According to hybrid DFT (HSE06), the (110) surface plane of Ir5Co4 (space group I4/mmm) (11.0 Å thick) (remark: not the ground state) has a work function of 4.62 eV.
According to DFT (r2SCAN), CdHg2ZnTe4 (space group P1) has a calculated largest spacing between adjacent energy levels near the Fermi level of 0.346 eV and a calculated energy separation between the highest filled and lowest empty states of 0.346 eV.
At the MEAM (force field) level, the (001) surface plane of MnFe4 (space group I4/mmm) (21.0 Å thick) shows a surface energy of 2.48 J/m^2.
At the DFT (r2SCAN) level, the (10-10) surface plane of Ag3Cu (space group R-3m) (8.1 Å thick) shows a ⟨d_NN⟩ of 2.651 angstrom, a distance between the top and bottom atomic planes of the slab of 7.698 angstrom and a shortest interatomic contact of 2.421 angstrom.